Calculations on ordered In$_{0.6}$Al$_{0.4}$As$_{0.2}$Sb$_{0.8}$ (100) (#5) (film 19.8 angstroms in thickness) with HISS yield a computed E$_{gap}$ of 1.42 eV.
Calculations on hexagonal close-packed tin (0001) (film 10.6 angstroms in thickness) with HSE03+SOC yield a computed E$_{gap}$ of 0.00 eV. When bulk Sn (α) is measured, the band gap is 0.0 eV (0 K, direct).
With WC, we obtain for silicon carbide (010) (#8) (film 5.9 angstroms in thickness) a computed E$_{gap}$ of 0.25 eV. When bulk SiC (4H, P63mc) is measured, the band gap is 3.23 eV (300 K).
With PBEsol+DMFT, we obtain for VNbO$_4$ (#35) a computed E$_{gap}$ of 0.64 eV.
With optB86b-vdW, we obtain for Ti3Ir2NiGaSi2 (Amm2) a computed E$_{gap}$ of 0.00 eV.
With B1WC, we obtain for AgAlTeSe (I212121) a computed E$_{gap}$ of 1.63 eV.
Calculations on the (010) surface of Rh2S3 (Pbcn) (6.0 Å film) with HISS yield a computed E$_{gap}$ of 0.78 eV. As measured, bulk Rh2S3 (orthorhombic, Pbcn) has a band gap of 0.8 eV (thermal gap).
With DFT-HSE06, we obtain for LiLuSTe (11$\bar{2}$0) (#156) (film 8.2 angstroms in thickness) a computed E$_{gap}$ of 3.13 eV.
With PBEsol0, we obtain for Li3MoO3F3 (R3) a computed E$_{gap}$ of 6.55 eV.
Calculations on ScBiSe3 (P21/m) with HSEsol yield a computed E$_{gap}$ of 1.51 eV.
With DFT-HSE06, we obtain for the (111) surface of Y6In2N (Fm-3m) (22.1 Å film) a computed E$_{gap}$ of 0.00 eV.
With HISS+SOC, we obtain for La$_3$AuS$_6$ (110) (#2) (film 3.6 angstroms in thickness) a computed E$_{gap}$ of 2.27 eV.
With DFT-HSE06, we obtain for Pd$_2$NiAu (11$\bar{2}$0) (#166) (film 5.5 angstroms in thickness) a computed E$_{gap}$ of 0.00 eV.
With HSE12s, we obtain for NbMoSi (001) (#62) (film 16.1 angstroms in thickness) a computed E$_{gap}$ of 0.00 eV.
Calculations on Pb$_5$CdS$_6$ (100) (#12) (film 10.1 angstroms in thickness) with DFT-r2SCAN yield a computed E$_{gap}$ of 1.20 eV.
With DFT-HSE06, we obtain for an atomically thin sheet of CoO$_8$Cl$_2$ (#148) (number of layers: 2) a computed E$_{gap}$ of 4.92 eV.